Crystal & Symmetry & System & Theory & Remark & ΔE$_f$ [eV] \\
\hline
ZrF$_4$ & - & neutral Va$_{Zr}$ in a sheet, 40-atom cell, Zr-rich & LDA & doubtful: it includes the strain energy of another functional's geometry & 23.2 \\
Ba$_3$Sr$_3$Ca$_8$ & P$\bar{1}$, triclinic & neutral Ba$_{Ca}$ (next to 4 Ba, 6 Ca and 2 Sr), 28-atom cell, from the pure elements & r2SCAN & - & 0.1 \\
Ba$_3$Zn$_2$Sn$_2$ & C2/m, monoclinic & neutral Sn$_{i}$, 28-atom cell, from the pure elements & mBEEF & doubtful: it includes the strain energy of another functional's geometry & -0.2 \\
Pd5Au2Cu & Pbam & neutral Cu vacancy, 32-atom cell, from the pure elements & PET-OMAD-S (machine-learned potential) & - & 1.4 \\